With ωB97X-D3(BJ), we obtain for gaseous CBr2I (name: dibromoiodomethyl radical) a C-Br distance (center to ligand) of 1.852 Å, a C-I distance of 2.042 Å, a Br-C-Br angle of 118 degrees and a Br-C-I angle of 119 degrees. Calculations on gaseous BrCN (name: cyanogen bromide) with ωB97X-D3(BJ) yield a C-Br distance of 1.788 Å, a C-N distance of 1.150 Å and a Br-C-N angle of 180 degrees. With ωB97X-D3(BJ), we obtain for gaseous CBr (name: bromomethylidyne radical) a C-Br distance of 1.811 Å.